Computed values

PET-OMat-S (machine-learned potential) predicts that trigonal ScIn₅N₆ (P31m, No. 157) (at the lattice parameters of In₅AlN₆) has a G_VRH of 51.31 GPa, an E_Hill of 138.4 GPa, a single-crystal elastic constant C11 of 224.8 GPa, a single-crystal elastic constant C12 of 123.4 GPa, a single-crystal elastic constant C13 of 112.9 GPa and a single-crystal elastic constant C33 of 224.3 GPa.